compound  space group  case  functional  remark  electron effective mass [electron masses]  measured
GaAlP2  P3m1  -0.5% uniaxial strain along [0001]  DFT (PBE)  doubtful  0.16  -
InGaAlP3  P3m1  -  DFT-LDA  -  0.19  -
perovskite potassium zinc fluoride  Pm-3m  -  PBE+D3  -  0.79  -
cassiterite (tin dioxide)  -  -  MS2  -  0.19  electron mass 0.3 m_e (density-of-states)